Computed values

ScAgGa [C2/m] | DFT (r2SCAN) | unscreened plasma energy of free electrons 4.12 eV | least unscreened plasma energy over polarisations 3.58 eV | lowest plasmon 12.85 eV | plasmonic quality −ε1/ε2 at 633 nm 0.16 | sunlight absorbed by an opaque piece 44 % | daylight through a 10 nm film 35 %
Ta2VMo [Fm-3m] | DFT (r2SCAN) | unscreened plasma energy of free electrons 5.09 eV | lowest plasmon 14.87 eV | sunlight absorbed by an opaque piece 39 % | daylight through a 10 nm film 24 % | mean interband ε2 from 800 to 2500 nm 46
LaAl2Ge2 [I4/mmm] | DFT (r2SCAN) | unscreened plasma energy of free electrons 4.94 eV | least unscreened plasma energy over polarisations 4.08 eV | lowest plasmon 14.24 eV | sunlight absorbed by an opaque piece 41 % | daylight through a 10 nm film 15 % | width of hyperbolic range 0.00 eV
TiNi2Al3 [P4/mmm] | DFT (r2SCAN) | unscreened plasma energy of free electrons 4.37 eV | least unscreened plasma energy over polarisations 4.06 eV | lowest plasmon 17.75 eV | plasmonic quality −ε1/ε2 at 633 nm 0.14 | sunlight absorbed by an opaque piece 42 % | daylight through a 10 nm film 28 %
PdCu2Al4 [I4/mmm] | DFT (r2SCAN) | unscreened plasma energy of free electrons 6.75 eV | least unscreened plasma energy over polarisations 6.63 eV | lowest plasmon 16.28 eV | sunlight absorbed by an opaque piece 34 % | daylight through a 10 nm film 15 % | width of hyperbolic range 0.00 eV
Y2Pt2Bi [P4/mbm] | DFT (r2SCAN) | unscreened plasma energy of free electrons 4.76 eV | least unscreened plasma energy over polarisations 3.69 eV | lowest plasmon 10.12 eV | plasmonic quality −ε1/ε2 at 633 nm 0.34 | sunlight absorbed by an opaque piece 38 % | daylight through a 10 nm film 25 %
Ca3MgPd4 [P4/mmm] | DFT (r2SCAN) | unscreened plasma energy of free electrons 5.10 eV | least unscreened plasma energy over polarisations 4.80 eV | lowest plasmon 9.38 eV | plasmonic quality −ε1/ε2 at 633 nm 1.3 | sunlight absorbed by an opaque piece 29 % | daylight through a 10 nm film 48 %
ScTaRh2 [P4/mmm] | DFT (r2SCAN) | unscreened plasma energy of free electrons 5.54 eV | least unscreened plasma energy over polarisations 5.05 eV | lowest plasmon 12.48 eV | plasmonic quality −ε1/ε2 at 633 nm 0.05 | sunlight absorbed by an opaque piece 40 % | daylight through a 10 nm film 27 %